Relaxed structures from a DFT study of these cases:
- an O vacancy with added H near the interface of amorphous SiO2 on amorphous InGaZnO4
- an O vacancy near the interface of amorphous SiO2 on amorphous InGaZnO4

They can include metastable forms and reference structures, such as a clean host or a free molecule. Learned potentials proposed many of the starting structures, and made any amorphous part.

A periodic cell (Ga20HIn20O149Si35Zn20, charge +1), relaxed in r2SCAN:
245
Lattice="11 0 0 0 11 0 0 0 26.3236" pbc="T T T"
O 4.867 10.45 0.037
Si 9.401 10.07 0.112
O 6.9 1.9 0.327
O 1.696 7.743 0.271
O 7.722 9.967 0.26
O 9.883 0.547 0.39
O 4.802 3.678 0.511
Zn 8.969 2.151 0.642
O 2.156 10.526 0.714
Ga 6.385 0.206 0.776
O 2.211 2.647 0.791
O 9.829 6.235 0.794
In 5.489 5.806 0.876
O 6.857 7.356 1.069
O 10.16 9.04 1.17
Ga 1.07 9.108 1.579
H 10.898 5.494 1.904
Zn 3.519 3.613 1.972
In 8.726 7.533 2.068
In 1.841 1.102 2.223
O 8.89 3.207 2.253
O 0.512 4.981 2.487
O 6.195 0.014 2.554
O 4.309 5.391 2.581
O 2.031 8.255 2.952
O 0.714 10.458 3.007
Ga 10.428 3.585 3.124
O 5.828 2.916 3.193
Zn 5.071 9.522 3.213
O 3.488 10.753 3.235
O 0.409 2.105 3.452
O 3.09 2.436 3.48
Zn 3.377 6.958 3.544
Zn 7.674 2.503 3.555
O 7.86 8.604 3.749
Ga 5.524 4.618 3.847
In 4.909 1.202 4.013
O 7.015 5.645 4.013
Ga 2.131 9.792 4.107
Zn 7.449 10.382 4.15
O 4.922 7.944 4.214
O 8.503 0.935 4.394
Zn 0.53 5.828 4.354
In 9.873 8.001 4.603
In 10.611 0.584 4.691
O 10.13 4.402 4.787
O 2.349 6.064 4.919
Zn 6.729 7.424 4.933
O 5.735 10.572 5.093
Ga 2.492 2.189 5.258
O 1.739 0.512 5.388
O 4.719 4.58 5.484
O 7.191 3.115 5.615
O 10.622 9.681 5.573
In 8.205 4.98 5.652
O 2.648 8.986 5.686
O 4.236 1.898 5.955
O 8.566 7.008 6.01
Zn 4.758 9.114 6.049
O 0.171 6.917 6.127
O 1.826 3.562 6.315
Ga 3.116 4.989 6.292
O 10.186 1.768 6.442
In 8.051 1.381 6.541
Ga 1.859 7.526 6.526
Zn 10.802 3.613 6.556
Ga 5.551 3.44 6.76
O 6.123 7.892 6.941
O 8.146 10.378 7.062
In 1.956 10.46 7.271
O 2.997 6.39 7.449
Zn 10.015 9.769 7.436
O 9.386 4.78 7.458
O 6.592 4.873 7.629
Ga 9.938 6.674 7.554
Ga 4.457 0.917 7.704
O 6.117 1.739 7.657
O 4.154 10.105 7.659
Ga 7.475 8.831 7.807
O 3.984 3.886 7.932
O 1.525 8.581 8.149
O 2.675 1.266 8.16
Zn 5.635 6.575 8.39
O 9.176 8.189 8.354
O 0.233 10.892 8.444
Zn 10.365 1.594 8.524
O 8.483 2.21 8.537
Ga 2.359 3.029 8.468
Ga 7.912 4.025 8.703
O 0.508 3.257 8.751
O 0.311 6.174 8.807
In 2.253 6.949 9.412
Ga 6.692 1.464 9.503
O 4.32 7.609 9.504
O 6.813 9.243 9.498
O 4.926 0.723 9.735
Ga 10.722 4.692 9.681
In 4.71 9.593 9.793
O 6.552 3.307 9.947
Zn 4.763 4.082 9.877
O 8.901 4.855 10.042
Zn 0.846 9.617 9.991
O 3.058 3.013 10.26
O 6.283 6.146 10.424
O 3.462 5.535 10.588
O 2.779 10.106 10.753
O 7.615 0.705 10.881
In 8.332 9.628 10.872
O 10.275 10.36 10.879
In 3.086 1.11 11.025
O 1.347 7.99 11.083
O 0.512 4.968 11.333
Ga 7.896 5.861 11.277
Ga 4.757 6.722 11.322
O 9.747 2.495 11.44
Zn 2.328 4.261 11.552
O 8.947 7.317 11.667
Ga 10.556 0.888 11.897
In 7.725 2.659 11.865
O 1.244 1.616 12.01
O 4.75 8.514 12.015
O 5.684 2.502 12.361
In 0.115 6.902 12.362
Zn 10.558 3.825 12.622
O 7.56 4.646 12.619
In 2.676 8.93 12.729
O 7.557 9.485 12.804
O 3.58 1.099 13.087
O 4.558 5.734 13.071
O 2.174 6.871 13.389
O 9.903 0.043 13.463
Si 5.09 1.53 13.55
O 2.448 4.176 13.478
Ga 5.749 9.196 13.513
O 10.209 5.49 13.644
Zn 8.502 7.923 13.553
O 5.919 0.132 13.669
O 10.397 8.384 13.719
Zn 7.895 0.196 13.763
O 1.356 10.161 13.752
In 5.922 4.224 13.928
Si 3.109 5.636 13.9
In 1.895 2.053 14.032
O 8.206 2.103 14.037
O 10.844 2.686 14.157
Si 10.834 9.876 14.174
O 6.641 7.746 14.375
O 4.079 9.194 14.496
O 5.069 2.529 14.795
Si 9.457 2.552 15.002
Si 9.752 5.461 15.198
O 8.649 6.654 15.416
O 3.444 5.655 15.481
O 9.092 4.034 15.563
O 6.347 5.308 15.556
Si 6.998 6.74 15.617
O 10.41 10.021 15.744
O 2.082 2.041 16.012
O 0.045 5.717 16.12
Si 4.061 9.68 16.062
O 9.727 1.548 16.235
O 5.405 10.555 16.265
O 7.92 10.748 16.441
O 2.761 10.535 16.458
Si 9.522 0.003 16.667
Si 3.616 5.122 17.009
O 6.648 7.444 17.025
Si 2.487 0.997 17.141
O 4.411 3.74 17.063
O 4.197 8.453 17.093
Si 6.535 0.169 17.218
O 6.335 1.77 17.348
O 2.114 4.968 17.614
Si 0.604 5.539 17.614
Si 4.993 2.514 17.909
Si 5.261 7.512 17.864
O 3.818 1.405 17.992
O 4.479 6.111 17.969
O 1.31 0.865 18.241
O 9.924 10.763 18.205
O 0.596 7.019 18.282
O 10.631 4.563 18.47
O 6.507 10.538 18.711
Si 10.948 0.693 19.058
O 10.144 2.079 19.271
O 5.744 8.085 19.313
O 5.411 3.066 19.387
O 2.638 8.15 19.584
Si 10.394 3.59 19.733
Si 1.2 7.409 19.712
Si 5.913 9.61 19.883
O 3.162 4.009 20.348
O 4.398 9.993 20.337
O 0.28 0.041 20.493
O 0.213 8.409 20.516
Si 4.738 3.838 20.616
O 9.144 4.112 20.644
O 1.422 6.063 20.572
O 0.687 3.561 20.697
O 5.307 5.346 20.831
Si 3.38 8.853 20.848
Si 1.847 4.594 21.051
O 6.793 9.75 21.228
Si 0.658 9.736 21.346
O 4.101 7.669 21.718
O 2.235 9.602 21.71
O 4.953 2.997 21.988
Si 5.1 6.431 22.006
Si 8.834 3.935 22.214
O 6.572 6.997 22.308
O 7.541 3.013 22.442
O 2.07 4.705 22.652
Si 6.815 10.348 22.748
O 6.108 0.804 22.811
O 8.998 8.023 22.805
O 10.91 9.813 22.764
Si 6.124 2.402 22.92
O 8.569 5.381 22.95
O 10.12 3.313 22.979
Si 7.926 6.871 23.134
O 8.396 10.594 23.087
O 4.511 5.614 23.317
Si 9.494 9.46 23.401
Si 3.042 5.151 23.84
O 6.172 9.359 23.834
O 5.841 2.86 24.455
Si 10.638 3.526 24.494
O 2.463 6.521 24.566
O 7.64 6.921 24.742
O 0.861 2.526 24.822
O 10.905 5.12 24.79
O 3.05 3.9 24.883
O 3.066 9.268 24.951
O 9.716 9.362 25.004
O 3.104 1.108 25.173
Si 2.343 2.542 25.48
O 9.338 3.287 25.458
Si 2.966 7.746 25.528
In 8.752 5.334 25.618
In 6.373 8.467 25.631
Si 3.308 10.625 25.854
Si 6.1 3.182 26.007
Zn 0.458 6.421 26.042
O 4.454 7.343 26.096
O 6.952 4.568 26.227

A periodic cell (Ga20HIn20O149Si35Zn20, charge +2, net moment 1 μB), relaxed in r2SCAN:
245
Lattice="11 0 0 0 11 0 0 0 26.3236" pbc="T T T"
O 4.867 10.423 0.011
Si 9.411 10.072 0.098
O 6.892 1.878 0.32
O 1.639 7.758 0.26
O 7.734 9.921 0.258
O 9.883 0.546 0.388
O 4.782 3.642 0.495
Zn 8.957 2.144 0.64
O 2.163 10.524 0.723
Ga 6.394 0.178 0.753
O 2.2 2.66 0.806
In 5.404 5.788 0.817
O 9.71 6.266 0.817
O 6.665 7.429 1.065
O 10.146 9.045 1.192
Ga 1.083 9.107 1.589
In 8.567 7.651 1.868
Zn 3.547 3.566 1.988
H 10.802 5.563 1.979
In 1.839 1.1 2.218
O 8.873 3.188 2.255
O 0.442 5.04 2.518
O 6.222 10.948 2.53
O 4.312 5.361 2.577
O 2.021 8.228 2.968
O 0.727 10.445 3.014
Ga 10.41 3.575 3.112
O 5.838 2.869 3.177
Zn 5.061 9.475 3.179
O 3.514 10.716 3.22
O 0.406 2.104 3.425
O 3.104 2.392 3.486
Zn 3.402 6.942 3.544
Zn 7.686 2.457 3.57
O 8.023 8.545 3.678
Ga 5.547 4.582 3.821
In 4.933 1.154 4.009
O 7.045 5.599 3.996
Ga 2.151 9.786 4.114
Zn 7.471 10.333 4.086
O 4.989 7.898 4.185
O 8.533 0.874 4.386
Zn 0.607 5.686 4.447
In 10.642 0.592 4.696
In 9.89 8.049 4.707
O 10.142 4.36 4.798
O 2.406 6.047 4.943
Zn 6.757 7.365 4.925
O 5.789 10.508 5.062
Ga 2.538 2.168 5.278
O 1.773 0.491 5.379
O 4.755 4.535 5.467
O 7.22 3.051 5.596
O 10.702 9.695 5.614
In 8.207 4.929 5.659
O 2.712 8.961 5.666
O 4.282 1.857 5.95
O 8.564 6.976 5.947
O 0.195 6.896 6.074
Zn 4.801 9.096 6.064
O 1.848 3.556 6.295
Ga 3.18 4.957 6.326
In 8.078 1.33 6.55
O 10.208 1.731 6.457
Ga 1.913 7.497 6.499
Zn 10.824 3.567 6.588
Ga 5.584 3.393 6.747
O 6.158 7.867 6.946
O 8.199 10.325 7.05
In 1.984 10.431 7.27
O 9.412 4.765 7.437
O 3.053 6.384 7.451
Zn 10.063 9.742 7.493
O 6.629 4.838 7.593
Ga 9.988 6.622 7.553
Ga 4.475 0.896 7.729
O 6.145 1.702 7.659
O 4.177 10.085 7.668
Ga 7.5 8.807 7.832
O 4.005 3.861 7.918
O 2.687 1.259 8.124
O 1.514 8.543 8.089
O 9.207 8.128 8.309
Zn 5.639 6.569 8.398
O 8.505 2.196 8.537
Ga 2.375 3.012 8.481
O 0.277 10.875 8.473
Zn 10.377 1.564 8.563
O 0.52 3.235 8.749
Ga 7.925 4.008 8.709
O 0.367 6.118 8.765
In 2.265 6.962 9.404
Ga 6.7 1.463 9.514
O 4.327 7.621 9.511
O 6.849 9.242 9.515
O 4.928 0.722 9.74
Ga 10.741 4.673 9.689
In 4.737 9.594 9.83
O 6.563 3.305 9.938
Zn 4.778 4.083 9.894
O 8.917 4.886 10.012
Zn 0.857 9.656 10.048
O 3.071 3.01 10.259
O 6.278 6.133 10.404
O 3.469 5.535 10.576
O 2.788 10.114 10.768
O 7.608 0.708 10.895
In 8.329 9.648 10.939
O 10.264 10.404 10.882
In 3.091 1.117 11.057
O 1.339 7.999 11.061
O 0.518 4.981 11.333
Ga 7.899 5.867 11.265
Ga 4.76 6.725 11.324
O 9.74 2.52 11.436
Zn 2.334 4.269 11.551
O 8.93 7.336 11.666
Ga 10.55 0.92 11.924
In 7.719 2.645 11.897
O 1.244 1.641 12.014
O 4.766 8.526 12.014
O 5.667 2.51 12.351
In 0.117 6.922 12.363
Zn 10.546 3.852 12.625
O 7.557 4.651 12.604
In 2.685 8.941 12.748
O 7.57 9.5 12.867
O 3.573 1.109 13.109
O 4.559 5.745 13.064
O 2.177 6.885 13.374
O 9.895 0.061 13.474
O 2.448 4.192 13.475
Ga 5.75 9.206 13.533
Si 5.087 1.544 13.555
O 10.201 5.516 13.64
Zn 8.5 7.911 13.576
O 5.916 0.147 13.668
O 10.396 8.4 13.711
O 1.35 10.176 13.741
Zn 7.887 0.195 13.882
In 5.925 4.241 13.932
Si 3.11 5.651 13.898
In 1.891 2.079 14.045
O 8.2 2.12 14.052
O 10.836 2.704 14.149
Si 10.831 9.891 14.175
O 6.612 7.732 14.372
O 4.07 9.208 14.499
O 5.078 2.547 14.795
Si 9.458 2.577 15.008
Si 9.751 5.487 15.199
O 8.639 6.677 15.408
O 3.443 5.673 15.477
O 9.096 4.059 15.566
O 6.355 5.305 15.569
Si 6.985 6.745 15.623
O 10.407 10.033 15.746
O 2.069 2.063 16.022
O 0.044 5.751 16.115
Si 4.049 9.698 16.068
O 9.737 1.569 16.235
O 5.398 10.57 16.255
O 7.913 10.785 16.393
O 2.75 10.556 16.462
Si 9.519 0.024 16.661
Si 3.607 5.134 17.007
O 6.637 7.456 17.026
O 4.4 3.751 17.057
O 4.19 8.472 17.097
Si 6.529 0.186 17.204
Si 2.471 1.015 17.152
O 6.323 1.783 17.348
O 2.103 4.976 17.606
Si 0.598 5.561 17.611
Si 4.982 2.53 17.91
Si 5.251 7.525 17.866
O 3.805 1.422 18.001
O 4.466 6.125 17.967
O 1.284 0.884 18.244
O 9.893 10.789 18.204
O 0.606 7.038 18.283
O 10.61 4.593 18.46
O 6.525 10.535 18.688
Si 10.918 0.722 19.058
O 10.11 2.108 19.269
O 5.738 8.095 19.315
O 5.407 3.093 19.383
O 2.646 8.177 19.584
Si 10.373 3.621 19.724
Si 1.212 7.427 19.712
Si 5.924 9.622 19.87
O 4.415 10.021 20.334
O 3.152 4.004 20.353
O 0.242 0.065 20.493
O 0.219 8.425 20.513
Si 4.731 3.859 20.612
O 1.439 6.081 20.574
O 0.672 3.577 20.676
O 9.144 4.163 20.659
O 5.273 5.378 20.828
Si 3.381 8.893 20.843
Si 1.835 4.6 21.042
O 6.817 9.765 21.21
Si 0.65 9.761 21.334
O 4.092 7.713 21.729
O 2.231 9.655 21.691
O 4.968 3.028 21.986
Si 5.069 6.457 22.007
Si 8.838 3.956 22.223
O 6.551 6.997 22.325
O 7.562 3.012 22.442
O 2.033 4.687 22.65
Si 6.808 10.36 22.729
O 6.113 0.818 22.792
O 8.987 8.014 22.829
O 10.9 9.817 22.754
Si 6.135 2.415 22.906
O 10.136 3.354 22.985
O 8.538 5.38 23.014
O 8.379 10.579 23.13
Si 7.896 6.883 23.159
O 4.464 5.645 23.316
Si 9.496 9.454 23.406
Si 2.996 5.168 23.829
O 6.116 9.375 23.792
O 5.855 2.868 24.447
Si 10.626 3.525 24.512
O 2.378 6.539 24.528
O 0.851 2.534 24.846
O 7.597 6.947 24.771
O 3.023 3.933 24.897
O 10.864 5.121 24.859
O 3.023 9.281 24.939
O 9.757 9.353 25.009
O 3.104 1.125 25.194
O 9.305 3.267 25.446
Si 2.338 2.562 25.494
Si 2.891 7.751 25.489
In 8.711 5.313 25.575
In 6.251 8.488 25.581
Si 3.296 10.629 25.844
Si 6.095 3.166 26.002
O 4.371 7.321 26.048
Zn 0.384 6.44 26.09
O 6.929 4.565 26.254

A periodic cell (Ga20HIn20O149Si35Zn20, charge +3), relaxed in r2SCAN:
245
Lattice="11 0 0 0 11 0 0 0 26.3236" pbc="T T T"
Si 9.478 10.098 0.06
O 9.936 0.573 0.343
O 6.902 1.844 0.298
O 1.647 7.739 0.265
O 7.805 9.878 0.286
O 4.792 3.609 0.497
Zn 8.959 2.137 0.617
Ga 6.42 0.14 0.721
O 2.188 10.508 0.724
O 2.17 2.64 0.789
In 5.393 5.761 0.828
O 9.677 6.309 0.785
O 6.576 7.473 1.076
O 10.212 9.073 1.159
In 8.53 7.797 1.641
Ga 1.116 9.101 1.585
Zn 3.513 3.52 1.95
H 10.693 5.602 1.986
In 1.831 1.088 2.215
O 8.86 3.122 2.255
O 6.207 10.852 2.486
O 0.329 5.105 2.559
O 4.256 5.297 2.563
O 1.977 8.198 2.988
O 0.731 10.446 3.017
Ga 10.379 3.564 3.105
Zn 4.991 9.409 3.093
O 5.831 2.734 3.161
O 3.497 10.666 3.214
O 0.419 2.123 3.43
O 3.113 2.359 3.485
Zn 3.329 6.867 3.519
Zn 7.694 2.401 3.59
O 8.24 8.53 3.554
Ga 5.486 4.443 3.772
O 7.03 5.392 3.846
In 4.922 1.06 4.017
Zn 7.451 10.277 3.963
O 4.973 7.81 4.053
Ga 2.126 9.759 4.14
O 8.557 0.776 4.375
Zn 0.517 5.647 4.5
Zn 6.71 7.224 4.525
In 10.678 0.59 4.691
O 10.081 4.305 4.806
O 2.329 6.033 4.975
O 5.813 10.401 5.031
In 9.523 8.339 5.239
Ga 2.566 2.16 5.285
O 1.816 0.48 5.381
O 4.731 4.482 5.439
O 7.225 2.936 5.585
In 8.123 4.872 5.648
O 2.768 8.91 5.653
O 10.909 9.71 5.666
O 8.186 6.947 5.776
O 4.314 1.819 5.955
O 0.035 6.904 6.014
Zn 4.835 9.037 6.098
O 1.843 3.531 6.312
Ga 3.19 4.938 6.354
Ga 1.864 7.455 6.419
In 8.091 1.191 6.542
O 10.208 1.659 6.473
Zn 10.802 3.498 6.57
Ga 5.585 3.312 6.712
O 8.366 10.083 6.848
O 6.065 7.877 7.112
In 2.012 10.384 7.262
O 9.408 4.732 7.381
O 3.031 6.394 7.437
O 6.648 4.743 7.534
O 6.18 1.589 7.661
Ga 10.127 6.455 7.67
Zn 10.244 9.594 7.682
O 4.158 10.057 7.699
Ga 4.475 0.863 7.764
Ga 7.508 8.74 7.832
O 4.011 3.835 7.904
O 1.373 8.473 7.982
O 2.692 1.242 8.111
O 9.228 7.972 8.178
O 8.511 2.131 8.529
Ga 2.367 2.988 8.477
Zn 5.606 6.568 8.451
O 0.359 10.856 8.545
Zn 10.381 1.503 8.582
Ga 7.933 3.961 8.684
O 0.505 3.158 8.777
O 0.462 5.945 8.81
In 2.257 6.987 9.391
Ga 6.71 1.448 9.533
O 6.942 9.36 9.489
O 4.283 7.658 9.566
O 4.93 0.722 9.77
Ga 10.751 4.538 9.799
O 6.569 3.299 9.918
Zn 4.777 4.074 9.887
O 8.923 4.917 9.95
In 4.783 9.602 9.869
Zn 0.895 9.764 10.209
O 3.067 3.015 10.252
O 6.271 6.163 10.376
O 3.486 5.534 10.566
O 2.809 10.138 10.832
O 10.249 10.519 10.884
O 7.608 0.755 10.951
O 1.319 8.023 11.031
In 8.335 9.717 11.024
In 3.109 1.146 11.1
Ga 7.906 5.897 11.225
Ga 4.752 6.739 11.339
O 9.749 2.624 11.434
O 0.53 4.995 11.392
Zn 2.358 4.284 11.562
O 8.919 7.377 11.646
In 7.713 2.682 11.919
Ga 10.547 1.018 11.961
O 1.255 1.697 12.035
O 4.81 8.557 12.026
O 5.652 2.553 12.352
In 0.128 6.962 12.372
O 7.552 4.699 12.576
Zn 10.533 3.921 12.699
In 2.722 8.976 12.793
O 7.597 9.539 12.94
O 3.576 1.146 13.146
O 4.564 5.781 13.069
O 2.19 6.924 13.369
O 9.894 0.118 13.482
O 2.456 4.231 13.487
Si 5.096 1.585 13.57
Zn 8.503 7.91 13.589
Ga 5.771 9.238 13.563
O 5.923 0.187 13.673
O 10.174 5.592 13.661
O 10.391 8.451 13.687
O 1.349 10.211 13.726
In 5.937 4.286 13.944
Si 3.118 5.687 13.909
Zn 7.884 0.237 13.981
In 1.901 2.13 14.072
O 8.205 2.174 14.066
O 10.836 2.736 14.169
Si 10.831 9.936 14.167
O 6.608 7.734 14.369
O 4.083 9.233 14.517
O 5.106 2.589 14.807
Si 9.458 2.624 15.034
Si 9.752 5.545 15.231
O 8.643 6.733 15.448
O 3.457 5.709 15.484
O 9.106 4.109 15.585
O 6.38 5.327 15.588
Si 6.984 6.779 15.643
O 10.413 10.07 15.74
O 2.077 2.121 16.044
O 0.064 5.798 16.117
Si 4.049 9.735 16.087
O 9.737 1.606 16.249
O 5.408 10.594 16.257
O 7.918 10.823 16.37
O 2.754 10.608 16.451
Si 9.528 0.056 16.664
Si 3.613 5.158 17.015
O 6.616 7.504 17.029
O 4.417 3.782 17.062
O 4.174 8.517 17.124
Si 6.537 0.212 17.209
Si 2.475 1.06 17.163
O 6.332 1.807 17.355
O 2.108 4.987 17.603
Si 0.613 5.59 17.615
Si 4.994 2.56 17.919
Si 5.237 7.56 17.882
O 3.813 1.454 18.01
O 4.46 6.157 17.974
O 1.28 0.92 18.243
O 9.892 10.816 18.205
O 0.638 7.064 18.288
O 10.607 4.627 18.449
O 6.545 10.548 18.684
Si 10.914 0.758 19.059
O 10.097 2.14 19.263
O 5.739 8.118 19.329
O 5.424 3.121 19.389
O 2.673 8.2 19.599
Si 10.367 3.655 19.712
Si 1.238 7.45 19.72
Si 5.941 9.645 19.875
O 3.155 4.014 20.342
O 4.439 10.053 20.351
O 0.244 0.1 20.49
O 0.241 8.453 20.506
Si 4.732 3.882 20.613
O 1.458 6.103 20.585
O 0.67 3.6 20.656
O 9.146 4.21 20.654
O 5.261 5.405 20.835
Si 3.398 8.928 20.857
Si 1.839 4.611 21.032
O 6.846 9.783 21.208
Si 0.663 9.794 21.321
O 2.243 9.698 21.689
O 4.097 7.747 21.755
O 4.965 3.051 21.99
Si 5.059 6.478 22.017
Si 8.839 3.978 22.213
O 6.544 7.006 22.348
O 7.563 3.034 22.419
O 2.031 4.668 22.644
O 10.903 9.839 22.736
Si 6.818 10.38 22.724
O 6.123 0.838 22.783
O 8.988 8.021 22.831
Si 6.141 2.434 22.893
O 10.137 3.366 22.966
O 8.535 5.388 23.042
Si 7.894 6.897 23.17
O 8.382 10.588 23.153
O 4.45 5.659 23.324
Si 9.507 9.464 23.39
Si 2.986 5.157 23.823
O 6.106 9.401 23.782
O 5.876 2.884 24.44
Si 10.624 3.509 24.494
O 2.344 6.522 24.518
O 0.848 2.515 24.819
O 7.594 6.965 24.789
O 3.02 3.922 24.897
O 10.859 5.1 24.873
O 3.024 9.259 24.932
O 9.803 9.353 24.988
O 3.11 1.11 25.191
O 9.294 3.249 25.419
Si 2.331 2.546 25.474
In 8.704 5.293 25.543
Si 2.876 7.727 25.474
In 6.175 8.468 25.539
Si 3.304 10.611 25.828
Si 6.107 3.149 26
O 4.352 7.276 26.025
Zn 0.377 6.443 26.068
O 6.936 4.552 26.278
O 4.883 10.389 26.309

A periodic cell (Ga20HIn20O149Si35Zn20, charge +3), relaxed in r2SCAN:
245
Lattice="11 0 0 0 11 0 0 0 26.3236" pbc="T T T"
O 4.776 10.296 0.006
O 6.87 4.515 0.065
Si 9.29 9.96 0.127
O 7.632 9.777 0.208
O 6.819 1.798 0.314
O 1.531 7.558 0.379
O 4.677 3.534 0.513
O 9.697 0.413 0.565
Zn 8.873 2.076 0.578
Ga 6.337 0.084 0.652
In 5.09 5.62 0.67
Zn 0.352 5.923 0.723
O 2.108 2.593 0.847
O 2.134 10.439 0.773
O 9.42 6.081 1.211
O 6.262 7.313 1.215
O 10.155 8.957 1.24
Ga 1.144 9.005 1.597
H 9.667 8.931 2.117
In 1.935 1.018 2.248
O 8.984 3.13 2.205
Zn 2.748 3.887 2.17
O 0.912 4.867 2.411
In 7.896 6.801 2.351
O 6.221 10.787 2.441
O 4.129 5.265 2.578
Ga 10.578 3.585 2.912
Zn 5.066 9.33 3.047
O 0.755 10.367 3.038
O 5.974 2.687 3.117
O 1.985 8.128 3.054
O 3.551 10.62 3.228
O 8.605 8.574 3.32
O 0.485 2.076 3.399
Zn 7.841 2.325 3.505
O 3.163 2.397 3.502
Zn 3.415 6.881 3.533
Ga 5.446 4.356 3.609
O 6.972 5.46 3.753
Zn 7.538 10.162 3.831
In 5.004 1.048 3.937
O 5.014 7.814 4.158
Ga 2.163 9.729 4.152
O 8.614 0.676 4.327
Zn 0.732 5.622 4.352
In 10.72 0.561 4.644
O 10.216 4.395 4.593
O 2.466 6.036 5.048
O 5.955 10.427 4.995
In 9.66 8.242 5.108
Zn 6.411 7.033 5.175
Ga 2.633 2.129 5.282
O 1.86 0.457 5.38
O 4.872 4.518 5.368
O 7.35 2.878 5.463
In 8.263 4.78 5.531
O 8.275 6.862 5.613
O 2.83 8.925 5.67
O 10.898 9.703 5.687
O 4.399 1.814 5.909
O 0.151 6.872 5.937
Zn 4.871 9.208 6.056
O 1.931 3.536 6.306
O 10.26 1.686 6.403
Zn 10.908 3.503 6.417
Ga 3.341 4.914 6.371
Ga 1.994 7.422 6.418
In 8.137 1.147 6.479
Ga 5.706 3.274 6.607
O 6.104 7.856 7.03
O 8.363 10.116 6.972
O 6.808 4.655 7.347
O 9.548 4.692 7.261
In 2.054 10.369 7.266
O 3.296 6.42 7.463
O 6.24 1.588 7.608
Ga 10.216 6.422 7.578
Zn 10.236 9.595 7.633
O 4.219 10.088 7.704
Ga 4.517 0.904 7.756
O 4.102 3.824 7.863
O 1.44 8.419 7.94
Ga 7.546 8.712 7.871
O 2.726 1.266 8.069
O 9.264 7.911 8.075
Zn 5.215 6.766 8.383
Zn 10.448 1.509 8.498
O 8.569 2.123 8.483
Ga 2.413 3.012 8.46
O 0.394 10.825 8.513
Ga 8.002 3.954 8.591
O 0.538 5.901 8.739
O 0.558 3.137 8.812
In 2.198 7.036 9.431
Ga 6.779 1.488 9.469
O 6.934 9.279 9.521
O 4.172 7.815 9.649
O 4.967 0.795 9.743
Ga 10.764 4.535 9.773
O 8.938 5 9.828
O 6.633 3.336 9.855
Zn 4.848 4.167 9.853
In 4.809 9.708 9.954
O 3.129 3.088 10.228
Zn 0.897 9.862 10.243
O 6.155 6.156 10.284
O 3.446 5.61 10.544
O 10.234 10.618 10.847
O 7.603 0.777 10.923
O 2.81 10.231 10.871
O 1.269 8.105 11.034
In 8.344 9.749 11.036
In 3.126 1.242 11.119
Ga 7.846 5.942 11.095
Ga 4.714 6.799 11.346
O 9.73 2.718 11.408
O 0.507 5.06 11.37
Zn 2.344 4.331 11.535
O 8.847 7.417 11.598
Ga 10.534 1.112 11.932
In 7.686 2.727 11.877
O 1.248 1.79 12.021
O 4.809 8.619 12.053
O 5.628 2.58 12.308
In 0.105 7.012 12.37
O 7.517 4.765 12.485
Zn 10.504 3.998 12.698
In 2.71 9.044 12.822
O 7.577 9.592 12.945
O 4.537 5.835 13.059
O 3.556 1.212 13.168
O 9.871 0.193 13.439
O 2.171 6.98 13.358
O 2.427 4.285 13.464
Si 5.085 1.649 13.564
Zn 8.457 7.927 13.563
O 10.337 8.521 13.624
Ga 5.753 9.299 13.6
O 5.899 0.244 13.69
O 10.158 5.659 13.678
O 1.312 10.268 13.715
In 5.948 4.361 13.91
Si 3.091 5.735 13.906
Zn 7.866 0.296 13.96
O 8.178 2.233 14.028
In 1.872 2.195 14.084
Si 10.785 9.998 14.131
O 10.805 2.793 14.158
O 6.588 7.792 14.384
O 4.054 9.282 14.541
O 5.12 2.677 14.778
Si 9.422 2.669 15.018
Si 9.724 5.591 15.249
O 3.419 5.744 15.481
O 8.622 6.787 15.459
O 9.059 4.153 15.562
O 6.364 5.38 15.57
Si 6.962 6.833 15.659
O 10.348 10.111 15.695
O 2.035 2.15 16.056
Si 4.012 9.769 16.122
O 9.685 1.637 16.224
O 0.02 5.804 16.162
O 5.38 10.609 16.291
O 7.879 10.843 16.406
O 2.721 10.649 16.479
Si 9.488 0.087 16.656
O 4.398 3.811 17.039
Si 3.581 5.18 17.014
O 6.574 7.543 17.043
O 4.124 8.54 17.146
Si 2.441 1.103 17.192
Si 6.503 0.229 17.254
O 6.3 1.827 17.357
O 2.08 4.982 17.603
Si 0.576 5.567 17.659
Si 4.975 2.603 17.921
Si 5.194 7.588 17.905
O 3.783 1.507 18.024
O 4.425 6.179 17.974
O 9.891 10.817 18.178
O 1.253 0.966 18.278
O 0.602 7.03 18.352
O 10.581 4.582 18.482
O 6.492 10.581 18.739
Si 10.884 0.74 19.084
O 10.034 2.103 19.308
O 5.702 8.141 19.348
O 5.439 3.188 19.365
O 2.638 8.163 19.663
Si 10.349 3.612 19.757
Si 1.215 7.391 19.789
Si 5.893 9.659 19.93
O 3.179 3.947 20.401
O 4.381 10.047 20.392
O 0.201 0.022 20.487
O 0.694 3.504 20.632
Si 4.768 3.893 20.636
O 1.46 6.02 20.606
O 0.211 8.371 20.595
O 9.184 4.189 20.753
O 5.227 5.438 20.863
Si 3.356 8.913 20.916
Si 1.838 4.524 21.055
O 6.782 9.774 21.276
Si 0.61 9.743 21.371
O 2.191 9.677 21.74
O 4.073 7.75 21.818
O 5.106 3.049 21.974
Si 5.009 6.461 22.089
Si 8.895 3.974 22.325
O 7.689 2.933 22.538
O 6.488 6.963 22.48
O 1.979 4.561 22.665
O 10.835 9.816 22.776
Si 6.763 10.332 22.816
O 6.112 0.814 22.882
Si 6.212 2.414 22.949
O 8.936 7.974 22.933
O 10.254 3.527 23.087
O 8.499 5.361 23.133
O 4.367 5.602 23.349
Si 7.849 6.848 23.287
O 8.328 10.523 23.254
Si 9.469 9.413 23.478
Si 2.891 5.118 23.844
O 6.034 9.356 23.865
O 5.871 2.912 24.464
O 2.215 6.477 24.466
Si 10.602 3.519 24.665
O 0.779 2.447 24.934
O 2.934 3.897 24.944
O 7.553 6.905 24.909
O 2.811 9.187 24.986
O 9.798 9.314 25.074
O 3.035 1.053 25.245
O 10.867 5.012 25.343
O 9.172 3.191 25.397
Si 2.285 2.507 25.536
Si 2.669 7.632 25.488
In 6.115 8.367 25.625
In 8.688 5.283 25.735
Si 3.21 10.532 25.837
Si 6.03 3.126 26.046
O 4.192 7.227 25.978
